Within DFT-r2SCAN, AgCuCs2Po2 (P-4m2, no. 115) (remark: doubtful: the cell and its end members may not have kept one structure) is found to have a CsAgPo–CsCuPo mixing energy (P4/nmm endmembers as reference) of 19.91 meV/atom.